First-principles data

- UHTeI [R3m]: r²SCAN+rVV10 sizes of spin moments (with spin-orbit coupling, U) 1.67 μB, sizes of spin moments (with spin-orbit coupling, Te) 0.14 μB
- C8H6N3NaO2 [C2/c]: r²SCAN+rVV10 mean electron mass 5.20 electron masses
- Ag6InO8(NO3) [Fmm2]: r2SCAN meta-GGA electrons per atom (filled shells, Ag 4d) 9.3, band centre from the Fermi level (filled shells, Ag 4d) -4.10 eV, electrons per atom (filled shells, In 5s) 0.6, band centre from the Fermi level (filled shells, In 5s) -5.49 eV, electrons per atom (filled shells, In 5p) 0.7, band centre from the Fermi level (filled shells, In 5p) -4.23 eV
- LiMgCrF6 [P-31c]: r²SCAN+U electron mass (in the ab plane) 25 m_e, electron mass (along c) 11 m_e
- RbBa2PuI8 [P2/m]: r²SCAN+U sizes of spin moments (with spin-orbit coupling, Pu) 4.77 μB, net spin moment (with spin-orbit coupling) 4.87 μB per formula unit
- HfZrAu [I4mm]: r2SCAN meta-GGA mean interband ε2 from 800 to 2500 nm 36
- La2RhPt3Zn4 [P-4m2]: r2SCAN meta-GGA volume 19.1 Å³ per atom
- Sc6FeS2 [P-62m]: r2SCAN meta-GGA colour CIELAB (L*) 75, colour CIELAB (a*) 0.00, colour CIELAB (b*) 5, colour CIELAB (C*) 5
- Ba2MoO5 [Pna21]: r²SCAN shifted to the HSE06 gap onset of direct absorption at 1 per μm 4.27 eV, computed onset above band gap 0.09 eV, onset of direct absorption at 10 per μm 4.57 eV, direct absorption at 589 nm 0.00 per μm, efficiency of an ideal solar cell 0.5 μm thick by direct absorption 0.0 %
- Cu2BeGeTe4 [I-4]: r²SCAN+rVV10 shifted to the HSE06 gap computed onset above band gap 0.40 eV, onset of direct absorption at 10 per μm 1.55 eV, direct absorption at 589 nm 34 per μm, efficiency of an ideal solar cell 0.5 μm thick by direct absorption 16.3 %
- NaAgCl2 [R-3m]: HSE06 hybrid DFT computed least direct gap 4.22 eV, computed band gap with spin-orbit coupling 4.06 eV
- AuHf4S8 [F-43m]: r2SCAN meta-GGA states at Fermi level with spin-orbit coupling 0.28 per eV per atom
- VCoAs [F-43m]: r2SCAN meta-GGA energy of formation -0.38 eV per atom
- Cu5Au6 [Immm]: r2SCAN meta-GGA (remark: metallic, and in good metals electrons carry most of the heat) bulk over shear modulus 6.26, longitudinal sound speed 3.40 km/s, transverse sound speed 1.23 km/s, mean sound speed 1.40 km/s, Debye temperature 168 K, minimum lattice thermal conductivity 0.53 W/(m K)
- BiCmO2Cl2 [P4mm]: r2SCAN meta-GGA electron density of states mass 0.33 m_e, effective density of conduction states at 300 K 4.7e+18 per cm³, distance to the next conduction band of its spin 1.23 eV, hole mass 3.5 m_e, hole density of states mass 9.1 m_e, effective density of valence states at 300 K 6.8e+20 per cm³
- TlTcBr6 [C2/m]: r²SCAN+rVV10 shifted to the HSE06 gap refractive index at long wavelengths 3.80, electronic permittivity 14.5, refractive index at 589 nm 2.24, birefringence at long wavelengths 2.915, birefringence at 589 nm 2.451, onset of direct absorption at 1 per μm 0.62 eV